Computed values

Compound  Symmetry  Functional  Density of states N(E) averaged over approximately E$_F$ ± 0.2 eV [states/eV per atom]  Average Fermi velocity [10⁵ m/s]  Voigt–Reuss–Hill shear modulus [GPa]  Hill-averaged Young's modulus [GPa]  Single-crystal elastic constant C11 [GPa]  Single-crystal elastic constant C12 [GPa]
LaLu$_2$Cu  P4mm  LDA  1.326  2.815  25.19  65.61  89.17  34.88